Calculated properties

compound	symmetry	method	remark	mixing energy relative to Ag2B and Ag2C in the Fm-3m structure [meV per atom]
Ag8BC3	Pm-3m, no. 221	mBEEF	doubtful: the cell and its end members may not have kept one structure	-1.373
Ag8B3C	Pm-3m, no. 221	DFT (PBEsol)	doubtful: the cell and its end members may not have kept one structure	-4.750